First-principles data

HfZr₂N (space group #71) (biaxial ε∥ = +0.75%, (001) plane) was studied in GGA-PBEsol, where its DOS near EF (about ±0.2 eV) equals 0.577 states/eV per atom, its average Fermi velocity equals 3.665 10⁵ m/s, its total energy per atom referenced to zero strain equals 1.930 meV per atom and its mean in-plane stress σ∥ (positive = tensile) equals 2.403 GPa.

Within GGA-PBEsol, Pb₄MgSeTe₄ (space group #139) is found to have a formation energy of -0.47 eV/atom.

Within GGA-PBEsol, lithium hexahydridoplatinate(IV) (Li₂PtH₆) (space group #225) is found to have a νH of 0.195, a longitudinal wave velocity of the polycrystalline aggregate of 3.787 km s⁻¹, a transverse sound velocity vt of the polycrystalline aggregate of 2.331 km s⁻¹ and an elastic-constant Debye temperature TD of 383.6 K.

C₃I₃N₃ (space group #167) was studied in HSE06+D3, where its calculated minimum direct band gap equals 3.935 eV.

Within GGA-PBEsol, AlBiO₃ (space group #12) (constrained to the ScBiO₃ lattice) (remark: doubtful) is found to have a harmonic average of the effective mass of holes over crystal directions of 2.259 m0.

Within GGA-PBEsol, Ge₂Si₁₁C (space group #44) (under biaxial strain of +2.4% in the (100) plane, other dimensions fixed) is found to have a calculated band gap of 0.00 eV.

chalcopyrite zinc silicon phosphide was studied in GW (G₀W₀@r2SCAN), where its calculated band gap equals 2.06 eV. Measurements on it find a band gap of 2.1 eV (chalcopyrite).

Within SCAN, chromium antimonate (CrSbO₄) (space group #65) is found to have a total magnetic moment per atom of 0.50 μB/atom.

MgTi₃Ni₄ (space group #166) was studied in GGA-PBEsol (remark: without LO-TO splitting), where its highest phonon wavenumber at q = 0 (without LO–TO splitting) equals 317 cm-1.

ordered Al₀.₅Ga₀.₅N (space group #156) was studied in LDA, where its harmonic average of the effective mass of holes over crystal directions equals 0.722 m0.

Within rVV10, Te₂AsPCl₂ (space group #8) (remark: without LO-TO splitting) is found to have a highest phonon wavenumber at q = 0 (without LO–TO splitting) of 305 cm-1.

Within HSE06+D3, C22F14 (space group P21/c) (-3% biaxial strain in the (010) plane) is found to have a largest F–ligand distance in the first coordination shell of 1.338 angstrom and an out-of-plane strain normal to (010) of 5.339 %.

Within r²SCAN, La2CoO4 (space group Cmce) (spins ferromagnetic) is found to have a calculated band gap of 0.00 eV.

Ba₃Hg₄Ge₂ (space group #12) was studied in PET-MAD-S 1.6 (machine-learned potential), where its incompressibility equals 36 GPa.

Within r²SCAN, MgScAu4Zn2 (space group R-3m) (R-3m order with 100% unlike pairs) is found to have a DOS near EF (about ±0.4 eV) of 0.341 states/eV per atom.

LiNbO3-type MgTiO3 (space group R3c) (-1% biaxial strain in the (0001) plane) was studied in r2SCAN+rVV10, where its calculated band gap equals 3.90 eV. When unstrained MgTiO3 (R-3) is measured, the band gap is 3.7 eV (298 K).

Fe2Pt3Pd7 (space group C2/m) was studied in SevenNet-l3i5 (machine-learned potential), where its minimum optical phonon frequency ω_min at the Γ point (imaginary modes negative) equals 62.66 cm-1.

Within GGA-PBEsol, MoIrCo₅Al (space group #38) (biaxial ε∥ = -0.5%, (100) plane) is found to have a mean atomic volume of 11.4 Å³/atom.

AlInSi₂O₆ (space group #149) was studied in LMBJ, where its electron band mass equals 0.56 m0.

Within r2SCAN+D3(BJ), Na₂PdI₆ (space group #148) is found to have a minimum optical phonon frequency ω_min at the Γ point (imaginary modes negative) of 35.02 cm-1.

SnSi5C6 (space group R3) (-1% uniaxial strain along [0001]) was studied in GGA-PBEsol, where its harmonic average of the effective mass of holes over crystal directions equals 0.615 m0, its total energy per atom referenced to zero strain equals 1.699 meV per atom and its σ_uniaxial (tensile > 0) equals -4.813 GPa.

Ga₂GeN (space group #194) (P = 12 GPa) was studied in BEEF-vdW, where its DOS near EF (about ±0.2 eV) equals 0.326 states/eV per atom.

Within r2SCAN+D3(BJ), CaAu₂GeS₂Se₂ (space group #5) is found to have a mean atomic volume of 24.5 Å³/atom.

Within vdW-DF-cx, Pd3Ge (space group P63/mmc) is found to have a DOS near EF (about ±0.2 eV) of 0.347 states/eV per atom.